Calculations on a neutral Ge vacancy (next to 6 Pt and 2 Si) in Pt7PdGe2Si6 [Pm] (32-atom cell) with GGA-PBEsol yield a density of states within about 0.4 eV of the Fermi energy of 0.252 states/eV per atom.
With r2SCAN+D3(BJ), we obtain for ZrTe$_2$ [Cmc2$_1$] (remark: doubtful) a density of states within about 0.4 eV of the Fermi energy of 0.255 states/eV per atom.
Calculations on As substituting for P (6-fold site) in MgFe6P4 [P-6m2] (1 in 12) with vdW-DF-C09 yield a density of states within about 0.4 eV of the Fermi energy of 1.065 states/eV per atom.
Calculations on gallium incorporated on the tin sublattice in SnInSb [P3m1] (25% Ga substitution) with LAK yield a density of states within about 0.4 eV of the Fermi energy of 0.344 states/eV per atom.
Calculations on Ga substituting for Zr in Zr3O [R-3c] (1 in 24) with r2SCAN meta-GGA yield a density of states within about 0.4 eV of the Fermi energy of 0.558 states/eV per atom.
With HSE06 hybrid DFT, we obtain for a neutral lanthanum monovacancy (12-fold site) in Sn$_3$Ag$_2$La$_2$ [P2$_1$/m] (28-atom simulation cell) a density of states within about 0.4 eV of the Fermi energy of 0.293 states/eV per atom.
Calculations on nickel incorporated on the rhodium sublattice in PtRhGe [F$\bar{4}$3m] (1-in-8 replacement) with r2SCAN meta-GGA yield a density of states within about 0.4 eV of the Fermi energy of 0.317 states/eV per atom.
Calculations on a neutral gallium monovacancy (6-fold site) in Ga$_8$Pt$_6$Si [R$\bar{3}$] (30-atom simulation cell) with r2SCAN meta-GGA yield a density of states within about 0.4 eV of the Fermi energy of 0.210 states/eV per atom.
With AM05, we obtain for a neutral W vacancy (site 2 of 2) in W2Rh3Co3 [P-6m2] (24-atom cell) a density of states within about 0.4 eV of the Fermi energy of 1.002 states/eV per atom, a spin polarisation near the Fermi level of -27.50 %, a M$_{tot}$ per cell of 9.666 μ_B and a maximum local spin moment of 1.223 μ_B.
With HSE06 hybrid DFT, we obtain for zinc incorporated on the indium sublattice in In$_2$Ba$_4$O [I4$_1$/amd] (1-in-8 replacement) a density of states within about 0.4 eV of the Fermi energy of 0.346 states/eV per atom.
With GGA-PBEsol, we obtain for Hf substituting for Sc (next to 2 In and 10 Sc) in Sc7In [Fm-3m] (1 in 28) (remark: doubtful: the average over energy may be far from the value at the Fermi level itself, and can even change the other way) a density of states within about 0.4 eV of the Fermi energy of 1.523 states/eV per atom.
Calculations on a neutral scandium-on-manganese antisite in AlMnSc [Imma] (36-atom simulation cell) with GGA-PBEsol (remark: doubtful) yield a density of states within about 0.4 eV of the Fermi energy of 0.975 states/eV per atom, a spin polarisation near the Fermi level of -0.49 %, a M$_{tot}$ per cell of 2.631 μ_B and a maximum local spin moment of 2.218 μ_B.
Calculations on platinum incorporated on the tantalum sublattice in 1T-TaS$_2$ [P$\bar{3}$m1] (1-in-9 replacement) with vdW-DF3-opt2 yield a density of states within about 0.4 eV of the Fermi energy of 0.461 states/eV per atom.
Calculations on fluorine incorporated on the oxygen sublattice (next to 2 Nb and 1 V) in NbVO$_4$ [P2/c] (1-in-16 replacement) with GGA-PBEsol yield a density of states within about 0.4 eV of the Fermi energy of 0.445 states/eV per atom, a spin polarisation near the Fermi level of 88.99 %, a M$_{tot}$ per cell of 9 μ_B and a maximum local spin moment of 1.644 μ_B.
With optB86b-vdW, we obtain for Re substituting for Nb in 1T-NbSe2 [P-3m1] (1 in 9) a density of states within about 0.4 eV of the Fermi energy of 0.404 states/eV per atom.
With DFT-LDA, we obtain for manganese incorporated on the aluminum sublattice (next to 6 Al and 6 Co) in Al$_5$Co$_2$ [P6$_3$/mmc] (1-in-20 replacement) a density of states within about 0.4 eV of the Fermi energy of 0.358 states/eV per atom, a spin polarisation near the Fermi level of 3.00 %, a M$_{tot}$ per cell of 3.135 μ_B and a maximum local spin moment of 2.458 μ_B.
Calculations on a neutral tin-on-gold antisite (4-fold site) in SnZn$_4$Au$_3$Ba$_2$ [C222] (30-atom simulation cell) with r2SCAN meta-GGA yield a density of states within about 0.4 eV of the Fermi energy of 0.445 states/eV per atom.
With r2SCAN meta-GGA, we obtain for an Ag-for-Pt substitution (Ag_Pt) (next to 4 Mn and 8 Pt) in YMnPt6 [P4/mmm] (1 in 24) a density of states within about 0.4 eV of the Fermi energy of 0.668 states/eV per atom, a spin polarisation near the Fermi level of 5.23 %, a M$_{tot}$ per cell of 18.66 μ_B and a maximum local spin moment of 4.239 μ_B.
With SG4, we obtain for SnRh$_2$Ti [Immm] a density of states within about 0.4 eV of the Fermi energy of 0.604 states/eV per atom.
With r2SCAN meta-GGA, we obtain for zirconium incorporated on the titanium sublattice (site 1 of 2) in Al$_3$Ti [I4/mmm] (12.5% Zr substitution) a density of states within about 0.4 eV of the Fermi energy of 0.351 states/eV per atom.
Calculations on Au$_2$NiSb$_6$ [P$\bar{3}$1m] with rev-vdW-DF2 yield a density of states within about 0.4 eV of the Fermi energy of 0.448 states/eV per atom.
Calculations on Ga$_3$ZnLa [I4mm] with HSE06 hybrid DFT yield a density of states within about 0.4 eV of the Fermi energy of 0.214 states/eV per atom.
With HSE06 hybrid DFT, we obtain for Pd$_2$F$_5$ [P$\bar{1}$] (remark: doubtful: the result may owe much to the strain of another method's geometry) a density of states within about 0.4 eV of the Fermi energy of 0.243 states/eV per atom.
Calculations on a neutral palladium monovacancy (site 3 of 7) in Sn$_2$Pd$_{13}$ [P$\bar{1}$] (30-atom simulation cell) with GGA-PBEsol yield a density of states within about 0.4 eV of the Fermi energy of 0.987 states/eV per atom.